According to HSE06 ΔSCF on r2SCAN geometries, N_i in monoclinic zirconia (charge -1, on the O site with 3 Zr at 2.05 to 2.16 Å, atom: Zr with 1 N at 2.11 Å and 7 O at 2.12 to 2.32 Å, 2.1 Å from the defect) (remark: such values missed their lab check, which had only other elements) has a Zr 3d core-level binding energy shift from the defect-free crystal of -0.58 eV.

According to r²SCAN, a Ga atom (neighbours O at 1.83, 1.84 and 1.88 Å; H at 1.56 Å; nearest metal Ga at 2.96 Å; 1.56 Å from the defect) at interstitial H (charge -1; as H on metal; nearest metals Ga at 1.6 Å, Ga at 2.1 Å, Ga at 2.9 Å, Zn at 3.1 Å and Zn at 3.2 Å) in amorphous gallium-zinc oxide (2:1 Ga:Zn) (remark: not checked against measurements; a learned potential made the glass; usually not the lowest form at this charge; includes a lasting rearrangement of the glass; without the cell's charged background, about 0.2 eV higher per unit of positive charge; with the core hole its sign may differ) has an initial-state Ga 1s core-level shift (CLS) from the mean Ga binding energy in the defect-free film of -0.26 eV and an initial-state Ga 1s core-level binding energy shift relative to the same atom in the defect-free structure of -0.31 eV.

According to rev-vdW-DF2, Ti(NH)Cl4 adsorbed on N/Ti-terminated TiN(100) has a N–H bond length in the adsorbate of 1.02 angstrom.

According to HSE06-D3(BJ)//r2SCAN+rVV10, the etch step (*N)3Si(NH2) + HF(g) → (*N)2SiF(NH2) + *NH (HF breaking the Si-N back bond, with a neighbouring group of the surface as the proton's relay) on Si3N4 (amorphous, surface NH2: 4.3 nm⁻², surface NH: 4.3 nm⁻²) (scission of the 1.77 Å bond at the Si with starting Si-N bonds of 1.72, 1.75, 1.77 and 1.77 Å, in-plane cell area 1.16 nm²) (remark: one patch of a glass that a learned potential made; one site of one small amorphous model; the surface is metastable, as it has a lower form) has a calculated band gap of the thin slab before the reaction step, including surface states of 4.34 eV, an energy of the highest occupied state of the initial slab, referenced to vacuum of -5.17 eV and a lowest unoccupied level of the slab relative to the vacuum level before reaction of -0.83 eV.

At the LDA on r2SCAN+rVV10 geometries level, a vacuum-separated Hf0.5Zr0.5O2 (101) slab containing 2 cation planes and constructed from the tetragonal structure (space group P42/nmc) (orientation referred to a 3.6 Å × 3.6 Å × 5.2 Å cell, cation planes alternately Hf and Zr, 4 surface O per 45 Å² on each face replaced with 2 F apiece) (remark: not checked against measurements; the film left that phase as it relaxed, and what it became depends on the search; the phase may yet survive in DFT) shows a surface excess energy per unit area, averaged over the top and bottom surfaces and referenced to the crystal and free HF and H2O at 0 K of -1.285 J/m^2, an E − E_ref (ref.: bulk monoclinic P21/c with isolated HF and H2O at 0 K) of -819.4 meV per cation, an E(products) − E(reactants) per O replaced by 2 F when the clean slab reacts with HF and liberates H2O of -1.879 eV and an absolute difference in E_vac between the top and bottom surfaces of 0.00 eV.

According to ωB97M-V//ωB97X-D3(BJ), gaseous OsO2Cl (name: chlorodioxoosmium) has a ΔE_relax (cation, neutral geometry → cation geometry) of -0.27 eV and an E(anion, optimized) − E(anion, neutral geometry) of -0.20 eV.

At the rev-vdW-DF2//r2SCAN+rVV10 level, HNMe2 adsorbed on bare hexagonal La2O3(0001) (adsorbed without dissociation, 0.83/nm²) shows a ΔE_ads (negative means binding) of -0.80 eV.

At the r2SCAN+rVV10//rev-vdW-DF2 level, Al(CH3O)Cl(a) → AlCl(a) + CH3O(a) at the Al-terminated Al3Ta(110) surface (remark: this method puts whole depositions too far uphill) shows a ΔE of reaction with adsorbates at infinite separation of 0.85 eV.

According to ωB97M-V//PBE0-D3(BJ), the gas-phase reaction Sb(NiPr2)3 → Sb(NiPr2)2 + NiPr2 (remark: not checked against measurements) has a bond dissociation energy at 298 K (as an enthalpy) of 203.0 kJ/mol, a Gibbs free energy of reaction at 298 K and 1 bar of 134 kJ/mol, a Gibbs free energy of reaction at 500 K and 1 bar of 86 kJ/mol and a Gibbs free energy of reaction at 700 K and 1 bar of 41 kJ/mol.

According to r2SCAN with semicore states, a Zn atom (bonded to 5 O at 1.92 to 2.29 Å) in amorphous InGaZnO4 (cooled at 3 K/ps) (defect-free, quenched sample 2) (remark: such values missed their lab check; a learned potential made the glass; the sign means little, as η is near 1) has a ⁶⁷Zn quadrupole coupling constant (C_Q) of -25.9 MHz.

According to HISS, a Si vacancy near the heterointerface of Si0.5Ge0.5 coherently grown on Si(001) (7.7 angstroms inside the Si0.5Ge0.5 from interface 1, at a site with 2 Ge and 2 Si bonds) (remark: one site in one model; the same calculation in HSE06 missed its lab check) has an effective electron correlation energy, U_eff, of the defect in charge state -1 of 0.42 eV.

According to r2SCAN+rVV10, the reaction PH2C(CH3)3(g) → PHC(CH3)3* + H* (dissociative adsorption) at two neighbouring rebonded atoms at a step's foot (bare Si and bare Si) on otherwise hydrogen-terminated Si(001) 2x1 surface with rebonded SB-type steps (surface supercell of 4.73 nm²) has a R(P-Si) in the transition-state geometry, new bond of 2.24 angstrom, a R(H-Si) in the transition-state geometry, new bond of 1.95 angstrom, a transition-state interatomic distance of the P–H bond broken in the reaction of 1.63 angstrom and a lower bound on ν_imag at the transition state of 656 cm-1.

At the LC-ωPBE-D3(BJ)/SMD//B3LYP-D4 level, the cleavage of the Si–N bond in the silicon nitride model cluster Si(NH2)3-NH2 by aqueous HF2⁻ in the presence of NH4⁺ (associative reaction path, 1 M etchant as a preformed complex, 3 added explicit waters) (remark: this method missed its lab check; the change with temperature is unreliable; ωB97M-V's Si-N barriers are far below those from measured etch rates) shows a per-bond log10 TST rate (rate in s⁻¹) for 1 M preassociated etchant at T = 80 °C of 7.9.

According to r²SCAN, a Ga atom (bonded to 4 O; to 5 O without the defect; 2.37 Å from the defect) at an O vacancy holding one H (charge +1; as H on metal; the missing O was bonded to 3 In and 1 Ga; nearest metals In at 2.2 Å, In at 2.2 Å, In at 2.3 Å, Ga at 2.4 Å and In at 3.1 Å) in amorphous In-Ga-Zn oxide (In:Ga:Zn = 4:1:1) (remark: such values missed their lab check; a learned potential made the glass) has a C_Q(⁷¹Ga) of 12.3 MHz and a quadrupole asymmetry parameter η of 0.73.

At the transition-state theory on r2SCAN-D4//PBE0-D3(BJ) level, the gas-phase reaction Ga(NEt2) → Ga(NHEt) + C2H4 (remark: not checked against measurements; a lower saddle may have been missed) shows a log10 of the first-order rate coefficient at the high-pressure limit, in s⁻¹, at 200 °C of -15.8, a log10 of the first-order rate coefficient at the high-pressure limit, in s⁻¹, at 300 °C of -10.7 and a log10 of the first-order rate coefficient at the high-pressure limit, in s⁻¹, at 400 °C of -7.1.

According to RPBE//rev-vdW-DF2, the reaction 2 Ru(dmbd)(CO)3(g) + 3 SiH3N(CH3)2(g) → Ru2Si3(s) + 3 CH3NCH2(g) + 6 C2H2(g) + 6 CO(g) + 10 H2(g) (dmbd: 2,3-dimethylbutadiene) (remark: this method missed its lab check, putting depositions too far uphill) has an electronic energy of reaction of 19.72 eV, a reaction free energy ΔG(T = 200 °C, pi = 1 bar for each gas) of 4.16 eV, a reaction free energy ΔG(T = 300 °C, pi = 1 bar for each gas) of 1.42 eV and a reaction free energy ΔG(T = 400 °C, pi = 1 bar for each gas) of -1.33 eV.

At the rev-vdW-DF2//r2SCAN+rVV10 level, the SiH2 adsorption complex on OH-covered amorphous HfO2, with 6.7 OH groups/nm² (coverage 0.84 per nm², reacted: SiOH3 (with OH from the surface, on O)) (remark: not checked against measurements; one small patch, and a learned potential made the glass; other products may be lower) shows an adsorption energy of the reacted state relative to the gas-phase molecule (negative if exothermic) of -0.91 eV.

According to r²SCAN, GaN (wurtzite), Ge content 12.5% of cation sites, compensating cation vacancies 4.17% of cation sites (cell and ions relaxed to zero stress, one Ga40Ge6N48 SQS cell, single ferroelectric domain) (remark: the same calculation in r2SCAN+rVV10 missed its lab check) has a d33 of 2.6 pm/V, a d31 of -1.3 pm/V, a d15 of -3.0 pm/V and an effective piezoelectric coefficient d33,f of a clamped film along c of 2.03 pm/V.

According to ωB97M-V/C-PCM//B3LYP-D4, the aqueous cleavage of the Ti-N bond of Ti(NH2)3-NHTi(NH2)3 (a cluster model of a nitrogen-rich nitride of Ti) by water (hydrolytic cleavage in neat water with 3 additional explicit waters) (remark: this method missed its lab check; includes the metal's uptake of water; the metal may hold too few waters; forms with a further bridge, which can be much lower, were left out) has a ΔGRC relative to isolated reactants (T = 25 °C) of -298.7 kJ/mol, a ΔGTS relative to the free reactants for Ti–N bond scission at 25 °C of -263.3 kJ/mol and a free energy of the product complex with respect to the isolated reactants at 25 °C of -327.0 kJ/mol.

At the r2SCAN+rVV10 level, wurtzite GaN with Be on 8.33% of the cation sites and Sn on 8.33% of the cation sites (stress-free, one quasi-random Ga40Be4Sn4N48 cell, single domain) shows a clamped-ion piezoelectric constant e33 of -0.81 C m⁻², an ionic contribution to the piezoelectric coefficient e33 of 1.63 C m⁻² and a C33 (clamped-ion) of 455 GPa.

At the detailed balance with unit sticking on optB88-vdW//rev-vdW-DF2 level, MoCl4 on Mo(321) (remark: the same calculation in rev-vdW-DF2 missed its lab check on binding energies; some starts fell apart, so it may be short-lived) shows a log10 k_des (s⁻¹) at 200 °C of -44.1, a log10 k_des (s⁻¹) at 300 °C of -33.3 and a log10 k_des (s⁻¹) at 400 °C of -25.8.

At the B3LYP-D4/C-PCM level, the second transition state in the aqueous cleavage of the Ge-O bond of GeCl3-OGeH3 (a cluster model of GeO2) by H2O2 (keeping its O-O bond) (3 further explicit waters, etchant at 1 mol/L, associative path; at this point: H transfer) shows a r(Ge–O_leaving) of 1.781 angstrom and an imaginary frequency magnitude of 474 cm-1.

According to rev-vdW-DF2, ring-C6 adsorbed on Si-terminated C54-TiSi2(111) (ring-C6: a ring of bare carbon atoms) (remark: the surface itself rearranges) has a shortest C-Si distance (adsorbate C, surface Si) of 1.84 angstrom, a shortest C-Ti distance (adsorbate C, surface Ti) of 2.21 angstrom and a longest carbon-carbon bond length in the adsorbate of 1.46 angstrom.

According to RPBE//rev-vdW-DF2, the reaction Ru(CH2CHCHCH2)(PhEt)* → Ru(cyclo[C(CHCH3)CHCHCHCHCH])(CH2CHCHCH2)* + H* on Ru(0001) precovered with 0.6 PhEt per nm² (1.59 nm² cell, PhEt: ethylbenzene) has a transition-state energy relative to the gas-phase reactant of 0.86 eV and a transition-state energy relative to that on the clean surface, both referenced to the gas phase of 0.71 eV.